- a-InGaZnO4, O atom (neighbours Zn at 1.95 Å (which has 5 O), In at 2.10 Å (6 O), In at 2.10 Å (5 O); H at 2.25 Å; 2.25 Å from the defect) at an O vacancy holding one H (charge -1; as H on metal; the missing O was bonded to 3 In and 1 Zn; nearest metals Zn at 1.6 Å, In at 1.9 Å, In at 2.4 Å, In at 2.4 Å and Ga at 3.5 Å): HSE06 on r2SCAN geometries (remark: such values missed their lab check; a learned potential made the glass; metals trap two of the electrons, and in HSE06 such forms are almost never as stable as charge +1) C_Q(¹⁷O) 4.32 MHz, electric field gradient asymmetry parameter 0.39